[transition-state theory on rev-vdW-DF2//r2SCAN+rVV10] methylated amorphous SiO2 (a model of SiOCH), with 2.8 Si-CH3 and 1.4 OH per nm², 1-hexyne adsorbed, 1.45 nm² cell, gas at 10 Pa (remark: not checked against measurements; one patch of a glass that a learned potential made; the slab may have a lower form): base-10 logarithm of the equilibrium fractional coverage of the intact adsorbate at 250 °C, without reactions = -6.8
[transition-state theory on r2SCAN+rVV10] a-Si₃N₄ with an areal density of 4.3 per nm² for NH₂ and 4.3 per nm² for NH, 1,2-ethanedithiol adsorbed, 1.16 nm² cell, gas at 10 Pa (remark: not checked against measurements; one patch of a glass that a learned potential made; the slab has a lower form): base-10 logarithm of the equilibrium fractional coverage of the intact adsorbate at 250 °C, without reactions = -5.5
[transition-state theory on ωB97M-V//r2SCAN+rVV10] amorphous Si₂N₂O (1.7 NH₂/nm², 3.4 OH/nm², 3.4 NH/nm²), Si2H6 adsorbed, 1.18 nm² cell, gas at 10 Pa (remark: not checked against measurements; one patch of a glass that a learned potential made; the slab has a lower form): base-10 logarithm of the equilibrium fractional coverage of the intact adsorbate at 250 °C, without reactions = -7.0
[transition-state theory on optB88-vdW//r2SCAN+rVV10] a-HfO₂ with an OH site density of 6.7 sites/nm², dimethylbis(methylcyclopentadienyl)hafnium adsorbed on a full inhibitor layer of aniline (bound by aniline + OH* → C6H6N* + H2O; 4.2 per nm²), less one molecule per cell,, 1.19 nm² cell, gas at 10 Pa (remark: not checked against measurements; one patch of a glass that a learned potential made; with estimated vibrations): base-10 logarithm of the equilibrium fractional coverage of the intact adsorbate at 250 °C, without reactions = -5.3
[transition-state theory on rev-vdW-DF2//r2SCAN+rVV10] clean (110) facet of Mo, MoO2Cl2 adsorbed on a full inhibitor layer of butylamine (bound by BuNH2 → C4H10N* + ½ H2; 5.9 per nm²), less one molecule per cell,, 1.54 nm² cell, gas at 10 Pa (remark: not checked against measurements; it binds more strongly between the inhibitors; the adsorbed precursor is ionized, so this holds only at about one per cell; with estimated vibrations): base-10 logarithm of the equilibrium fractional coverage of the intact adsorbate at 400 °C, without reactions = -7.2
[transition-state theory on ωB97M-V//r2SCAN+rVV10] a-Al₂O₃ with an OH site density of 7.2 sites/nm², tetrakis(ethylmethylamido)hafnium adsorbed, 2.22 nm² cell, gas at 10 Pa (remark: not checked against measurements; includes a surface proton's move; one patch of a glass that a learned potential made; the slab has a lower form): base-10 logarithm of the equilibrium fractional coverage of the intact adsorbate at 250 °C, without reactions = -3.0
[transition-state theory on optB88-vdW//r2SCAN+rVV10] bare Ru(0001), (cyclopentadienyl)tris(dimethylamido)hafnium adsorbed on a full inhibitor layer of methanesulfonic acid (bound by MeSO3H → CH3SO3* + ½ H2; 5.7 per nm²), 1.57 nm² cell, gas at 10 Pa (remark: not checked against measurements; with estimated vibrations): base-10 logarithm of the equilibrium fractional coverage of the intact adsorbate at 250 °C, without reactions = -7.3
[transition-state theory on r2SCAN+rVV10] a-TiO₂ with an OH site density of 4.1 sites/nm², H2 adsorbed on a full inhibitor layer of bis(dimethylamino)dimethylsilane (bound by SiMe2(NMe2)2 + H* → SiC4H12N* + C2H7N; 2.0 per nm²), 1.46 nm² cell, gas at 10 Pa (remark: this method missed its lab check on layers' densities and losses; one patch of a glass that a learned potential made): base-10 logarithm of the equilibrium fractional coverage of the intact adsorbate at 250 °C, without reactions = -8.6
[transition-state theory on HSE06-D3(BJ)//r2SCAN+rVV10] a-Ta₂O₅ with an OH site density of 4.7 sites/nm², HfCl4 adsorbed on a full inhibitor layer of (dimethylamino)trimethylsilane (bound by SiMe3(NMe2) + H* → SiC3H9* + C2H7N; 3.9 per nm²), 1.27 nm² cell, gas at 10 Pa (remark: not checked against measurements; one patch of a glass that a learned potential made; the slab has a lower form; with estimated vibrations): base-10 logarithm of the equilibrium fractional coverage of the intact adsorbate at 250 °C, without reactions = -7.9
[transition-state theory on optB88-vdW//r2SCAN+rVV10] clean (110) facet of W, MoOCl4 adsorbed on a full inhibitor layer of butanal (bound by butanal → C4H7O* + ½ H2; 4.0 per nm²), 1.48 nm² cell, gas at 10 Pa (remark: not checked against measurements; it binds more strongly between the inhibitors; rates may be too high at low temperature; the adsorbed precursor is ionized, so this holds only at about one per cell; with estimated vibrations): base-10 logarithm of the equilibrium fractional coverage of the intact adsorbate at 400 °C, without reactions = -3.6
[transition-state theory on HSE06-D3(BJ)//r2SCAN+rVV10] adsorbate-free Si₀.₅Ge₀.₅(100) with p(2×2) dimer buckling, SiCl4 adsorbed, 1.22 nm² cell, gas at 10 Pa (remark: not checked against measurements; one random arrangement of the alloy): base-10 logarithm of the equilibrium fractional coverage of the intact adsorbate at 250 °C, without reactions = -6.1
[transition-state theory on rev-vdW-DF2//r2SCAN+rVV10] clean (111) facet of Cu, tricarbonyl(2,3-dimethylbutadiene)ruthenium adsorbed on a full inhibitor layer of acetic acid (bound by AcOH → C2H3O2* + ½ H2; 6.7 per nm²), less one molecule per cell,, 1.48 nm² cell, gas at 10 Pa (remark: not checked against measurements; the inhibitors move aside, over an unknown barrier; with estimated vibrations): base-10 logarithm of the equilibrium fractional coverage of the intact adsorbate at 250 °C, without reactions = -10.6
[transition-state theory on HSE06-D3(BJ)//r2SCAN+rVV10] AlN(0001) with 75% of the surface Al atoms bearing NH₂ and 25% bearing NH₃, MoF6 adsorbed, 1.00 nm² cell, gas at 10 Pa (remark: not checked against measurements; includes a surface proton's move; the polar slab has an unscreened field): base-10 logarithm of the equilibrium fractional coverage of the intact adsorbate at 250 °C, without reactions = -1.0
[transition-state theory on ωB97M-V//r2SCAN+rVV10] silicon (100) surface, 2×1 dimer reconstruction, with one chlorine atom on each dimer atom, GeCl4 adsorbed, 1.18 nm² cell, gas at 10 Pa (remark: not checked against measurements): base-10 logarithm of the equilibrium fractional coverage of the intact adsorbate at 250 °C, without reactions = -9.4
[transition-state theory on r2SCAN+rVV10] amorphous MoO₃ with 4.1 OH/nm² (model of the native oxide on Mo), HfCl4 adsorbed on a full inhibitor layer of (dimethylamino)trimethylsilane (bound by SiMe3(NMe2) + H* → SiC3H9* + C2H7N; 2.7 per nm²), less one molecule per cell,, 1.46 nm² cell, gas at 10 Pa (remark: not checked against measurements; one patch of a glass that a learned potential made; with estimated vibrations): base-10 logarithm of the equilibrium fractional coverage of the intact adsorbate at 250 °C, without reactions = -2.0
[transition-state theory on optB88-vdW//r2SCAN+rVV10] clean (100) surface of TiN, (2,4-dimethylpentadienyl)(ethylcyclopentadienyl)ruthenium adsorbed on a full inhibitor layer of acetylacetone (enol) (bound by Hacac → C5H7O2* + ½ H2; 3.4 per nm²), less one molecule per cell,, 1.78 nm² cell, gas at 10 Pa (remark: not checked against measurements; its electronic state is in doubt; with estimated vibrations): base-10 logarithm of the equilibrium fractional coverage of the intact adsorbate at 250 °C, without reactions = -8.5
[transition-state theory on r2SCAN+rVV10] Cu2O(100) with 5.6 bridging OH per nm² (a model of copper's native oxide), bis(ethylcyclopentadienyl)ruthenium adsorbed on a full inhibitor layer of bis(dimethylamino)dimethylsilane (bound by SiMe2(NMe2)2 + H* → SiC4H12N* + C2H7N; 1.4 per nm²), 1.43 nm² cell, gas at 10 Pa (remark: not checked against measurements; with estimated vibrations): base-10 logarithm of the equilibrium fractional coverage of the intact adsorbate at 250 °C, without reactions = -6.9